Computed values

We ran r2SCAN+rVV10 with HSE06 band edges on a germanium substitutional on selenium in alpha-bismuth(III) selenide (Wyckoff position 6c, coordinated by 3 Bi at an average distance of 2.85 Å) (remark: spin-orbit coupling matters here, and is left out; this method missed its lab check) and found that its transition level (4+/3+) above Ev is 0.44 eV and its transition level (4+/3+) below Ec is 0.37 eV.